Within SevenNet-l3i5+D3(BJ) (machine-learned potential), Hf2TiSiO8 (I-4m2) is found to have a highest zone-centre vibration of the computed cell of 944.5 cm⁻¹ and an energy of mixing from HfSiO4 and HfTiO4 in the I41/amd structure of 4.046 meV/atom.

Within PET-OMAD-S (machine-learned potential), MoO3 (R-3m) is found to have a highest zone-centre vibration of the computed cell of 967.9 cm⁻¹.